First-principles data

Compound; Space group; Case; Functional; Result
MgCd4S5; I-4; -; r2SCAN+rVV10; net spin moment 0.00 Bohr magnetons per atom
KSc(SO4)2; C2/m; (101) surface; r2SCAN+rVV10; surface energy σ 0.47 J/m²